DFT results

WMoC (I-4m2) | LDA | N(E) within ~0.2 eV of EF 0.398 states/eV per atom
fcc Pt | optB88-vdW | N(E) within ~0.4 eV of EF 1.478 states/eV per atom